First-principles data

## CdZnSeTe (R3m), Ga substituting for Cd, 1 in 7
PBEsol results
remark: doubtful
net spin moment of the cell: 0.332 μB
largest spin moment on one atom: 0.072 μB

## ordered Al$_{0.5}$Ga$_{0.5}$P$_{0.25}$As$_{0.75}$ (Pm), neutral vacancy on the Al sublattice (next to 4 As), 32-atom cell
r2SCAN results
remark: doubtful: the moment doesn't fit the electron count, so bands are partly filled on this k-mesh
net spin moment of the cell: 1.889 μB
largest spin moment on one atom: 0.165 μB

## GeSb$_{2}$Se$_{2}$Te$_{2}$, neutral antisite Ge on the Sb sublattice (next to 6 Te) in a sheet, 28-atom cell
PBEsol results
remark: doubtful
net spin moment of the cell: 0.001 μB
largest spin moment on one atom: 0.000 μB

## NaCrSe$_{2}$ (R$\bar{3}$m), Te incorporated on the Se sublattice, 1 in 14
r2SCAN results
net spin moment of the cell: 21 μB
largest spin moment on one atom: 2.981 μB